Computed values

1. Y3Pd12In [P4/mmm]: r2SCAN real part of the relative permittivity at 633 nm 12, imaginary permittivity ε″ at 633 nm 20